Sr2TiMnO6 in P4/mmm, on the lattice of Ca2TiMnO6 by AM05 => net spin moment 0.3 μB/atom
HfSnS₄ in Cmmm, #65, ε_biax = -2.4% in the (001) plane by PBE => average volume per atom 23 A^3/atom
Cd₇S₂Se₅ in Immm, #71, Immm ordered phase, 43% dissimilar pairs by RPBE => E_form -0.5 eV per atom
Cu in Fm-3m by PBE => second-order elastic constant C44 77.44 GPa; vs experimental value: C44 = 75 GPa (single crystal, 300 K)
VTi₃Si₃Ge in Pm, #6 by LDA => E_form -0.7 eV per atom
cupric oxide in P4₂/mmc, #131, at p = 8 GPa by TPSS => density of states N(E) averaged over approximately EF ± 0.2 eV 0.545 states/eV per atom, Fermi velocity averaged over the Fermi surface 3.064 10⁵ m/s
calcite-type cadmium carbonate, ε_biax = +0.75% in the (101̄0) plane by r²SCAN (remark: doubtful) => directionally averaged hole effective mass (harmonic mean) 1.658 m_0
NbMnN in I41md by PET-OMat-S (machine-learned potential) (remark: doubtful: it relaxed to a cell whose proportions differ from the given one's by over 8%) => Voigt–Reuss–Hill shear modulus 60.32 GPa, modulus of elasticity (Hill average) 155.4 GPa, Poisson's ratio (Voigt–Reuss–Hill average) 0.288, isotropic aggregate VP 5.336 km/s, shear sound speed (polycrystalline) 2.910 km/s, θD^el 415.5 K
Ba₂RuMnBi₄ in I4̄m2, #119, ε_biax = +0.5% in the (001) plane by PBE (remark: doubtful) => εzz (z normal to the (001) plane) -0.577 %
CaFeAlO₄ in Ccc2, #37 by PBE+U => E_form -2.7 eV per atom
wurtzite magnesium telluride in P6₃mc, #186 by PBE => compression modulus 34 GPa
Sn₃STe₂ in P3̄m1, #164 by SevenNet-l3i5 (machine-learned potential) => Voigt–Reuss–Hill shear modulus 21.60 GPa, modulus of elasticity (Hill average) 55.72 GPa, second-order elastic constant C11 71.30 GPa, second-order elastic constant C12 26.64 GPa, second-order elastic constant C13 35.10 GPa, second-order elastic constant C33 60.82 GPa
TiZrC₂ in R3̄m, #166 by SevenNet-l3i5 (machine-learned potential) => average volume per atom 12 A^3/atom
RhAgCuIn in Pmmm, #47 by vdW-DF-cx (remark: without LO-TO splitting) => ω_max(Γ) 225 cm^-1
CdMg3O4 in Cm by SevenNet-0 (machine-learned potential) => E_form -2.2 eV per atom
CsNaF₂ in P4/mmm, #123 by GW (G0W0@PBE) => computed energy gap 7.1 eV